Calculated properties

zinc telluride ZnTe (space group P6_3mc)
functional: DFT-HSE06
computed E_gap: 2.17 eV
lab value: ZnTe (cubic, F-43m): band gap = 2.25 eV (300 K)

ordered ZnSe0.625Te0.375 (space group P3m1)
functional: AK13
computed E_gap: 1.69 eV

Al2 In2 N3 P1 (space group Cm), uniaxial [001] strain of +1%
functional: DFT-PBEsol
computed E_gap: 0.00 eV

intermetallic HfZr2 (space group I4/mmm)
functional: vdW-DF2
computed E_gap: 0.00 eV
lab value: HfZr2 (phase not stated): band gap = 0 eV (a metal, no gap)

CdZn2Se3 (space group P3m1), at 1.5 GPa
functional: SCAN+rVV10
computed E_gap: 1.27 eV

Zn (space group Fm-3m)
functional: HSE03
computed E_gap: 0.00 eV
lab value: Zn (phase not stated): band gap = 0 eV (a metal, no gap)

ordered In0.8Al0.2P0.6Sb0.4 (space group Imm2), under 2 GPa
functional: DFT-PBEsol
computed E_gap: 0.19 eV

SrInFeF6 (space group P3m1), on the lattice of BaInFeF6
functional: DFT-PBEsol
computed E_gap: 0.35 eV

Ag1 O1 Te1 (space group P1), ε_biax = -3% in the (001) plane
functional: DFT-HSE06
computed E_gap: 0.82 eV

titanium hafnium boride TiHf2B6 (space group P6/mmm)
functional: DFT-HSE06
computed E_gap: 0.00 eV

intermetallic PtCu2Al (space group P4/mmm)
functional: DFT-HSE06
computed E_gap: 0.00 eV

InBi (space group F-43m)
functional: SCAN0
remark: doubtful: the k-mesh, or the interpolation on it, may be too coarse
computed E_gap: 0.48 eV

As1 F4 (space group P1), under 1.5 GPa
functional: DD-r2SCANH+SOC
computed E_gap: 8.67 eV

As4 O3 S1 (space group P1)
functional: HSE06+D3(BJ)
computed E_gap: 1.05 eV

Y3TaSe7 (space group Cmcm)
functional: rVV10
computed E_gap: 0.46 eV

francium gold copper selenide FrAu2CuSe2 (space group C2/m), cell parameters taken from FrAu2CuS2
functional: DFT-HSE06
computed E_gap: 2.01 eV

Cl2 H2 O2 Pb1 Sr1 (space group Cm)
functional: HSE03
computed E_gap: 4.43 eV

Se1 Sr3 Te2 (space group Immm)
functional: DFT-HSE06
computed E_gap: 2.54 eV

iron zinc silicide Fe6ZnSi (space group P4/mmm)
functional: HISS
computed E_gap: 0.00 eV

As1 Hg1 In1 Se1 (space group Cm)
functional: HSEsol
computed E_gap: 0.22 eV

F6 Si1 Tl2 (space group Fm-3m), cell parameters taken from Cs2SiF6
functional: GLLB-SC
computed E_gap: 8.88 eV

lanthanum yttrium gallium germanide LaYGa2Ge2 (space group P-3m1)
functional: HSEsol
computed E_gap: 0.00 eV

ordered Mg0.25Cd0.75Te (space group Amm2)
functional: RS-DDH
computed E_gap: 1.94 eV

In2Si2O7 (space group C2/m), -2.4% uniaxial strain along [010], other dimensions held
functional: GW (G0W0 from r2SCAN)
computed E_gap: 5.46 eV

ordered Mg0.25Cd0.75S0.5Se0.5 (space group R3m), ε_biax = -2% in the (0001) plane
functional: DSH
computed E_gap: 1.08 eV

Ag3 At1 Cl2 (space group Imm2)
functional: DFT-r2SCAN
computed E_gap: 1.29 eV

GaAl2P2As (space group I-4m2)
functional: r2SCAN+D3(BJ)
computed E_gap: 1.86 eV

intermetallic Mn2GaBi3 (space group P-4m2)
functional: DFT-r2SCAN
computed E_gap: 0.00 eV

In4GaSb5 (space group Imm2), -2.4% biaxial strain in the (001) plane
functional: TPSSh
computed E_gap: 0.20 eV
lab value: unstrained Ga0.2In0.8Sb (alloy, F-43m): band gap = 0.23 eV (polycrystal, 300 K, electrical and optical)

ordered In0.25Al0.75P0.75As0.25 (space group Pmm2), under 3 GPa
functional: DFT-HSE06
computed E_gap: 2.07 eV

Ta4C2PS (space group P-6m2), on the lattice of V4C2PS
functional: HSEsol
computed E_gap: 0.00 eV

Ge5 Si1 (space group P-3m1)
functional: DFT-r2SCAN
computed E_gap: 0.23 eV